Calculated properties

## free-standing ZrO₂ slab (parent phase: polar orthorhombic Pca21, orientation: (111), cation layers: 5), 46 Å² surface cell with 1 O chemisorbed on each side in a peroxide configuration, polar along [001]
one-shot HSE06 on r²SCAN+rVV10 orbitals and geometries results
remark: not checked against measurements; it may have no barrier to the lower form; only metastable
IP − IP_bare (each from the bulk valence band edge and averaged over both faces): -0.05 eV

## free-standing Hf₀.₅Zr₀.₅O₂ slab (parent phase: polar orthorhombic Pca21, orientation: (100), cation layers: 6), polar axis: c, ordering: alternate Hf and Zr planes, adsorbate loading per face: 1 NH₃ per 26 Å²
HSE06 on r²SCAN+rVV10 geometries results
remark: not checked against measurements; the bare film is only metastable; sensitive to the arrangement of H
IP − IP_bare (each from the bulk valence band edge and averaged over both faces): -1.19 eV

## a free-standing (011) film of 8 cation layers cut from polar orthorhombic (Pca21) HfO2, polar axis c, with 1 × (NH2⁻ added on the positive face and H⁺ added on the negative face) per 37 Å² cell
one-shot HSE06 on r²SCAN+rVV10 orbitals and geometries results
remark: not checked against measurements; the bare film is only metastable; sensitive to the arrangement of H
IP − IP_bare (each from the bulk valence band edge and averaged over both faces): 0.32 eV